glassy Zr0.45Sr0.33Al0.17La0.05O0.813N0.498 was studied in r2SCAN+rVV10 (remark: a learned potential made the glass), where its mean Born charge (Al) equals 2.65 e, its mean Born charge (La) equals 3.94 e, its mean Born charge (N) equals -2.93 e, its mean Born charge (O) equals -2.41 e, its mean Born charge (Sr) equals 2.55 e and its mean Born charge (Zr) equals 4.33 e.

Within r2SCAN+rVV10, glassy Si0.7Y0.3O1.105N0.497 (remark: a learned potential made the glass) is found to have a mean Born charge (N) of -2.30 e, a mean Born charge (O) of -1.98 e, a mean Born charge (Si) of 3.19 e and a mean Born charge (Y) of 3.68 e.

Within r2SCAN+rVV10, glassy (ZnO)0.559(In2O3)0.242(WO3)0.199 (remark: a learned potential made the glass) is found to have a mean Born charge (In) of 3.33 e, a mean Born charge (O) of -2.09 e, a mean Born charge (W) of 5.50 e and a mean Born charge (Zn) of 2.22 e.

glassy (HfO2)0.7(ZnO)0.3 was studied in r2SCAN+rVV10 (remark: a learned potential made the glass), where its mean Born charge (Hf) equals 4.91 e, its mean Born charge (O) equals -2.42 e and its mean Born charge (Zn) equals 2.24 e.